Calculated properties

Zr4CP4 [I4/mmm]
functional: DFT-PBEsol
volume: 23.6 Å³/atom

MnFeAl2Sn2 [P-4m2], -2.4% biaxial strain in the (001) plane
functional: r2SCAN+rVV10
magnetic moment: 0.76 μB/atom

Sb2Se2Te, two-dimensional crystal
functional: HSE06@PBE
ionization potential: 5.74 eV

hexagonal Ca2Y2CBi2 [No. 187]
functional: DFT-r2SCAN
remark: doubtful: it includes the strain energy of another functional's geometry
formation energy: -0.49 eV/atom

hexagonal SnSi2 [No. 191]
functional: DFT-PBEsol
density of states within about 0.2 eV of the Fermi level: 0.554 states/eV per atom
mean Fermi velocity: 11.08 10⁵ m/s

orthorhombic In2GaP3 [No. 44], uniaxial [010] strain of +1.6%, laterally clamped
functional: DFT-PBE
calculated band gap: 0.79 eV

monoclinic NbWS3Te [No. 6], biaxially strained by -1% in the (001) plane
functional: optB88-vdW
remark: doubtful
density of states within about 0.4 eV of the Fermi level: 0.528 states/eV per atom

orthorhombic FeSeS [No. 31], biaxially strained by -1.2% in the (100) plane
functional: PET-OMAD-S (machine-learned potential)
lowest optical phonon at the zone centre (negative if imaginary): 163.0 cm⁻¹